- antipolar Pbca Hf0.5Zr0.5O2 (100) slab in vacuum (6 cation layers), Miller indices referred to a 10.0 × 5.2 × 5.1 Å cell, alternating Hf and Zr planes, 1 O adsorbed as peroxide per 27 Å² cell on each surface: r²SCAN+rVV10 (remark: not checked against measurements; rough) triplet energy relative to the singlet 4.3 eV